Computed values

| crystal | system | functional | remark | enthalpy at 298 K relative to the separated reactants [kJ/mol] |
|---|---|---|---|---|
| product complex of the gas-phase reaction Si(CH3)3(N(CH3)2) + Si(O)(OSiH3)3 → Si(CH3)3(N(CH2)(CH3)) + Si(OH)(OSiH3)3 | doublet; second reactant: a molecular model of a non-bridging oxygen, which is an Si-O radical; surface modeled: silica | ωB97M-V//ωB97X-D3(BJ) | not checked against measurements | -172.6 |
| post-reaction complex of the ligand exchange In(CH3)3 + SiH2Cl2 → In(CH3)2Cl + SiH2ClCH3 in the gas phase | multiplicity: singlet | PW6B95-D3(BJ)//ωB97X-D3(BJ) | not checked against measurements | -111.5 |
| product-complex minimum on the gas-phase potential energy surface for MoO2Br2 + Si(OSiH3)3 → MoOBr2 + Si(O)(OSiH3)3 | doublet; second reactant: a molecular model of an E′ centre, which is a threefold Si with an unpaired electron; surface modeled: silica | PW6B95-D3(BJ)//ωB97X-D3(BJ) | not checked against measurements | -332.0 |
| intermediate minimum on the potential energy surface for the gas-phase ligand exchange TaF5 + BH3 → TaHF4 + BH2F | in the singlet state, with the new bonds and those yet to be cleaved | ωB97M-V//ωB97X-D3(BJ) | not checked against measurements | -56.6 |
| the reactant complex of the gas-phase ligand exchange TaF5 + SiH(CH3)3 → TaHF4 + SiF(CH3)3 | singlet | PW6B95-D3(BJ)//ωB97X-D3(BJ) | not checked against measurements | -46.7 |
| prereaction complex for the ligand exchange RhCl(PF3)2(g) + AlH(CH3)2(g) → RhH(PF3)2(g) + Al(CH3)2Cl(g) | multiplicity: singlet | ωB97M-V//ωB97X-D3(BJ) | not checked against measurements | -164.4 |
| post-reaction complex of the ligand exchange MoI4 + Al(CH3)3 → Mo(CH3)I3 + Al(CH3)2I in the gas phase | multiplicity = 3 | r2SCAN-D4//ωB97X-D3(BJ) | not checked against measurements | -81.4 |
| intermediate of the gas-phase ligand exchange MoF6 + Al(N(CH3)2)3 → Mo(N(CH3)2)F5 + Al(N(CH3)2)2F | in the singlet state, with the new bonds and those yet to be cleaved | r2SCAN-D4//ωB97X-D3(BJ) | not checked against measurements | -150.7 |